First-principles data

C10H13NO2S (space group P-1)
functional: r²SCAN+rVV10
Bader partial charge averaged over C sites: -0.01 e
Bader partial charge averaged over H sites: 0.09 e
Bader partial charge averaged over O sites: -1.39 e
Bader partial charge averaged over N sites: -1.41 e
Bader partial charge averaged over S sites: 3.17 e

Mn5Si3-type Zr₅Si₃ (space group P6₃/mcm)
functional: r²SCAN
Bader partial charge averaged over Zr sites: 1.17 e
Bader partial charge averaged over Si sites: -1.95 e

Br6 In1 Na3 Rb2 (space group C2/m)
functional: r²SCAN+rVV10
Bader partial charge averaged over Rb sites: 0.82 e
Bader partial charge averaged over Na sites: 0.88 e
Bader partial charge averaged over In sites: 0.70 e
Bader partial charge averaged over Br sites: -0.83 e

O5 V1 Y2 (space group C2/c)
functional: r²SCAN+U
Bader partial charge averaged over Y sites: 2.26 e
Bader partial charge averaged over V sites: 2.09 e
Bader partial charge averaged over O sites: -1.32 e

Co1 Ir1 Te6 (space group R-3)
functional: r²SCAN
Bader partial charge averaged over Co sites: 0.10 e
Bader partial charge averaged over Ir sites: -0.43 e
Bader partial charge averaged over Te sites: 0.05 e

N4 Sc3 Zr2 (space group R-3m)
functional: r²SCAN
Bader partial charge averaged over Sc sites: 1.51 e
Bader partial charge averaged over Zr sites: 2.00 e
Bader partial charge averaged over N sites: -1.98 e

K2Sn2S5 (space group C2/c)
functional: r²SCAN+rVV10
Bader partial charge averaged over K sites: 0.83 e
Bader partial charge averaged over Sn sites: 1.61 e
Bader partial charge averaged over S sites: -0.98 e

Ge1 Mn1 O1 (space group P1)
functional: r²SCAN
Bader partial charge averaged over Mn sites: 1.29 e
Bader partial charge averaged over Ge sites: 0.01 e
Bader partial charge averaged over O sites: -1.30 e

3R-NbSe2 (space group R3m)
functional: r²SCAN+rVV10
Bader partial charge averaged over Nb sites: 1.53 e
Bader partial charge averaged over Se sites: -0.77 e

Ba4 O12 Pt3 Y1 (space group C2/m)
functional: r²SCAN
Bader partial charge averaged over Ba sites: 1.62 e
Bader partial charge averaged over Y sites: 2.19 e
Bader partial charge averaged over Pt sites: 1.58 e
Bader partial charge averaged over O sites: -1.12 e

Ir5 Nb4 Ta1 (space group P4/mmm)
functional: r²SCAN
Bader partial charge averaged over Ta sites: 1.33 e
Bader partial charge averaged over Nb sites: 1.22 e
Bader partial charge averaged over Ir sites: -1.24 e

MgZnGeO4 (space group P4122)
functional: r²SCAN
Bader partial charge averaged over Mg sites: 1.76 e
Bader partial charge averaged over Zn sites: 1.37 e
Bader partial charge averaged over Ge sites: 2.45 e
Bader partial charge averaged over O sites: -1.40 e

EuRuGe (space group P4/nmm)
functional: r²SCAN
Bader partial charge averaged over Eu sites: 1.20 e
Bader partial charge averaged over Ru sites: -0.64 e
Bader partial charge averaged over Ge sites: -0.55 e

B3 Cs1 F2 H2 O5 (space group P2₁/c)
functional: r²SCAN
Bader partial charge averaged over Cs sites: 0.94 e
Bader partial charge averaged over H sites: 0.64 e
Bader partial charge averaged over B sites: 2.44 e
Bader partial charge averaged over O sites: -1.56 e
Bader partial charge averaged over F sites: -0.87 e

Ag7 S2 Se2 (space group Cm)
functional: r²SCAN
Bader partial charge averaged over Ag sites: 0.34 e
Bader partial charge averaged over Se sites: -0.50 e
Bader partial charge averaged over S sites: -0.70 e

NaCrPu2N4 (space group Cmcm)
functional: r²SCAN
Bader partial charge averaged over Na sites: 0.87 e
Bader partial charge averaged over Cr sites: 1.48 e
Bader partial charge averaged over Pu sites: 1.93 e
Bader partial charge averaged over N sites: -1.55 e

K3 Pr2 S6 Y1 (space group C2/m)
functional: r²SCAN+rVV10
Bader partial charge averaged over K sites: 0.81 e
Bader partial charge averaged over Pr sites: 1.97 e
Bader partial charge averaged over Y sites: 2.04 e
Bader partial charge averaged over S sites: -1.40 e

Ba2Cu2CrF12 (space group P-1)
functional: r²SCAN+U
Bader partial charge averaged over Ba sites: 1.78 e
Bader partial charge averaged over Cu sites: 1.44 e
Bader partial charge averaged over Cr sites: 2.31 e
Bader partial charge averaged over F sites: -0.73 e

Sb1 Sc4 Se2 (space group Cmcm)
functional: r²SCAN
Bader partial charge averaged over Sc sites: 1.34 e
Bader partial charge averaged over Sb sites: -1.96 e
Bader partial charge averaged over Se sites: -1.71 e

Li2TlMnCl6 (space group P-1)
functional: r²SCAN+U+rVV10
Bader partial charge averaged over Li sites: 0.91 e
Bader partial charge averaged over Tl sites: 0.81 e
Bader partial charge averaged over Mn sites: 1.61 e
Bader partial charge averaged over Cl sites: -0.71 e

Sr2PdAg3In4 (space group P-4m2)
functional: r²SCAN
Bader partial charge averaged over Sr sites: 1.43 e
Bader partial charge averaged over Pd sites: -0.84 e
Bader partial charge averaged over Ag sites: -0.71 e
Bader partial charge averaged over In sites: 0.02 e

AgIrF5 (space group C2/c)
functional: r²SCAN
Bader partial charge averaged over Ag sites: 0.89 e
Bader partial charge averaged over Ir sites: 2.15 e
Bader partial charge averaged over F sites: -0.61 e

Ba3 Ca2 Sr1 Te6 (space group C2/m)
functional: r²SCAN+rVV10
Bader partial charge averaged over Ba sites: 1.40 e
Bader partial charge averaged over Sr sites: 1.48 e
Bader partial charge averaged over Ca sites: 1.50 e
Bader partial charge averaged over Te sites: -1.44 e

Pd2PtAg (space group R-3m)
functional: r²SCAN
Bader partial charge averaged over Pd sites: -0.01 e
Bader partial charge averaged over Pt sites: -0.10 e
Bader partial charge averaged over Ag sites: 0.11 e

Al2 Ga2 Sc1 Sr1 (space group P-3m1)
functional: r²SCAN
Bader partial charge averaged over Sr sites: 1.31 e
Bader partial charge averaged over Sc sites: 1.41 e
Bader partial charge averaged over Ga sites: -2.03 e
Bader partial charge averaged over Al sites: 0.67 e

Y4Co3Cu (space group Pmm2)
functional: r²SCAN
Bader partial charge averaged over Y sites: 1.48 e
Bader partial charge averaged over Co sites: -1.48 e
Bader partial charge averaged over Cu sites: -1.47 e

Al3 Sr8 (space group P-1)
functional: r²SCAN
Bader partial charge averaged over Sr sites: 1.10 e
Bader partial charge averaged over Al sites: -2.92 e

C₂₀H₂₂O₄ (space group C2)
functional: r²SCAN+rVV10
Bader partial charge averaged over C sites: 0.19 e
Bader partial charge averaged over H sites: 0.03 e
Bader partial charge averaged over O sites: -1.14 e

C₁₄H₁₉N₃O₃ (space group P2₁)
functional: r²SCAN+rVV10
Bader partial charge averaged over C sites: 0.37 e
Bader partial charge averaged over H sites: 0.14 e
Bader partial charge averaged over O sites: -1.28 e
Bader partial charge averaged over N sites: -1.33 e

C2 N1 Se3 Zr6 (space group C2/m)
functional: r²SCAN
Bader partial charge averaged over Zr sites: 1.73 e
Bader partial charge averaged over C sites: -2.25 e
Bader partial charge averaged over N sites: -1.97 e
Bader partial charge averaged over Se sites: -1.30 e

erythrosiderite (K₂FeCl₅·H₂O)
functional: r²SCAN+U
Bader partial charge averaged over K sites: 0.88 e
Bader partial charge averaged over Fe sites: 1.75 e
Bader partial charge averaged over O sites: -1.25 e
Bader partial charge averaged over H sites: 0.63 e
Bader partial charge averaged over Cl sites: -0.70 e

Cd1 Cl6 Cs2 Zn1 (space group Fm-3m)
functional: r²SCAN+rVV10
Bader partial charge averaged over Cs sites: 0.87 e
Bader partial charge averaged over Cd sites: 1.24 e
Bader partial charge averaged over Zn sites: 1.25 e
Bader partial charge averaged over Cl sites: -0.71 e